Computed values

r2SCAN+SOC predicts that LaZn (Pm3̄m) (lattice parameters set to LuZn values) has a density of states within about 0.2 eV of the Fermi level of 0.807 states/eV per atom and a mean Fermi velocity of 5.602 10⁵ m/s.
DFT-r2SCAN gives Ba₂NbO₆Rh (Fm3̄m) a volume of 13.3 Å³ per atom.